Computed values

La₆GeAs₃S₂ (P-1, triclinic) | r2SCAN | lattice constant a 4.331 Å | lattice constant b 8.659 Å | lattice constant c 9.671 Å